Calculated properties

Crystal; Symmetry; Theory; Remark; Formation energy per atom [eV/atom]
TiP2S6; R3; r2SCAN+D3(BJ)-ATM; -; -0.76
tetragonal CuTaGe; P4/nmm; BLYP; doubtful: it includes the strain energy of another functional's geometry; 0.02
tetragonal Zn₄BaGeSi₂; P4/mmm; SG4; -; -0.22
rhombohedral Pb₃MgS₂Se₂; R-3m; r2SCAN; -; -0.86